Simulation summary

GaIn4P5 (space group R3m, No. 160)
functional: DFT (r2SCAN)
CBM effective mass: 0.11 m₀

AlIn3O6 (space group R3, No. 146)
functional: DFT-PBE
CBM effective mass: 0.21 m₀